Simulation summary

## compacted amorphous SiO₂, one He atom, at the migration bottleneck of one glass model, inside a ring with 8 Si and 8 O members, centred 1.96 Å from the nearest atom before gas insertion, tightest contact 2.23 Å from guest He to host O
transition-state theory on r2SCAN+rVV10 results
remark: not checked against measurements; the glass is a bond-switching model; uncertain by an order of magnitude or more; a real film may be far more permeable
log10 of that cell's dilute-gas permeability in mol/(m s Pa) at 25 °C: -18.9
log10 of that cell's dilute-gas permeability in mol/(m s Pa) at 200 °C: -16.8
log10 of that cell's dilute-gas permeability in mol/(m s Pa) at 400 °C: -15.7
log10 of that cell's dilute-gas permeability in mol/(m s Pa) at 900 °C: -14.6